PaNi2OsBe2 [Cmmm, orthorhombic] by r²SCAN -> enthalpy of formation -0.4 eV per atom